compound & symmetry & functional & bulk modulus [GPa] & observed \\
\hline
MgSiF6 & Fm-3m & GGA-PBEsol & 88 & - \\
Mn$_{2}$MoSi & Fm$\bar{3}$m & GGA-PBEsol & 285 & - \\
PbLaO2Br & I4mm & GGA-PBEsol & 35 & - \\
ordered Mg$_{0.2}$Cd$_{0.8}$S$_{0.4}$Se$_{0.6}$ & R3m & PET-OMAD-S+D3(BJ) (machine-learned potential) & 58 & - \\
Au$_{2}$NiSc$_{3}$ & P4/mmm & GGA-PBEsol & 117 & - \\
ordered Mg$_{0.75}$Hg$_{0.25}$O & Pmmm & SevenNet-0 (machine-learned potential) & 145 & - \\
GaS & Pnnm & PET-OMAD-S (machine-learned potential) & 29 & GaS (P63/mmc): bulk modulus 37 GPa \\
AgBaSrZn & F$\bar{4}$3m & PET-OMat-S (machine-learned potential) & 24 & - \\
Cu$_{2}$Ge$_{2}$ScY & P3m1 & SevenNet-l3i5 (machine-learned potential) & 92 & - \\
AuMoV$_{2}$ & P4/mmm & PET-MAD-S 1.6 (machine-learned potential) & 177 & - \\
CdGeNa$_{2}$Se$_{4}$ & I$\bar{4}$2m & PET-OMat-S (machine-learned potential) & 22 & - \\
S$_{2}$SnZn & R3m & rev-vdW-DF2 & 27 & - \\